We ran rev-vdW-DF2//r2SCAN+rVV10 on the reaction O-H* + Si2Cl6 → O-Si(SiCl3)Cl2* + HCl (first ligand exchange; SiCl3 = trichlorosilyl) on dried amorphous SiO2, with strained, exposed Si and 1.4 free OH per nm² (1.45 nm² cell) (remark: r2SCAN+rVV10 missed its lab check on barriers; includes a rearrangement after desorption; may bind too strongly, as part of the slab is held; one patch of a glass that a learned potential made) and found that its overall barrier (largest rise from any state to a later one, desorption included) is 0.89 eV.
We ran rev-vdW-DF2//r2SCAN+rVV10 on the ligand transfer F* + Si(CH3)3(OCH3) → OCH3* + SiF(CH3)3, which hands OCH3 to a top Al atom (originally bonded to 3 O and 3 F) on α-Al2O3(0001) slab with a fluorinated surface holding 15.3 F per nm² (1.37 nm² surface cell) (remark: r2SCAN+rVV10 missed its lab check on barriers; a surface atom is also pulled from its site; the product has a lower form) and found that its overall barrier (largest rise from any state to a later one, desorption included) is 2.55 eV.